According to r2SCAN + SOC, holes in SbP3O9 in Cc (remark: The holes are so heavy that they may hop rather than move in bands, which the calculation assumes) has a thermopower S with 1e+18 carriers/cm³ at 300 K of 746 μV/K, a thermopower S with 1e+19 carriers/cm³ at 300 K of 547 μV/K, a thermopower S with 1e+20 carriers/cm³ at 300 K of 349 μV/K and a thermopower S with 1e+21 carriers/cm³ at 300 K of 149 μV/K.